DFT results

formula	space group	system	theory	remark	result
Ge2Cu3ZnO6	P4mm	on the lattice of Ge2Sn3ZnO6	HSE06	doubtful	maximum local spin moment 0.760 μB
YUO4	P4/mmm	+0.8% biaxial strain in the (001) plane	PBEsol	-	maximum local spin moment 1.074 μB; energy difference ΔE with respect to the unstrained lattice 2.224 meV per atom; mean in-plane stress (negative in compression) 3.814 GPa
CoAgSrF6	Cc, #9	-	r2SCAN	-	maximum local spin moment 3.210 μB
MnNa2RbO4	I-4, #82	with the lattice vectors of RbNa2ReO4	r2SCAN	-	maximum local spin moment 1.701 μB